First-principles data

- bare Ir(111) slab, C atom (bonded to H, 2 C and Ru; C-C 1.50 Å, C-Ru 2.16 Å) of intact adsorbed RuCp2, adsorbed at a surface density of 0.98 × 10¹⁴ per cm²: r2SCAN+rVV10 (remark: partly dissociated, with a bond stretched by over 18%; at best metastable, as a reacted form is lower) d_C-H 1.10 angstrom, perpendicular height above the outermost heavy atom of the adsorbate-free substrate 2.7 angstrom
- reaction Cu(P(CH3)3)(Cp)* → Cu(Cp)* + P(CH3)3* on Al-terminated θ-CuAl2(001) precovered with 15.9 Al per nm², in-plane cell area 1.83 nm²: RPBE//rev-vdW-DF2 (remark: an adsorbed state may be short-lived) forward barrier E$_{a}$,fwd, referenced to the adsorbed reactant 0.47 eV
- isolated Cr adatom on a 1T-HfS$_{2}$ monolayer: r2SCAN+rVV10 (remark: may depend on the cell and k-mesh) nearest-neighbor S distance at the lowest-energy site 2.33 angstrom, adatom z coordinate at its ground-state site, with the clean surface's topmost atom at z = 0 0.92 angstrom, Bader charge in the ground-state adsorption site 0.97 e, absolute value of the Hirshfeld-projected spin moment on the adatom, most stable site 4.01 Bohr magnetons
- Mg/1H-MoTe$_{2}$ free-standing monolayer with one Te2 double vacancy, both Te atoms of a column removed (one Mg atom): HSE06+rVV10 on r2SCAN+rVV10 geometries (remark: not checked against measurements; may not be converged; assumes that the spin changes freely; leaving the opening costs more) permeation barrier across the sheet, referenced to the landing site 0.56 eV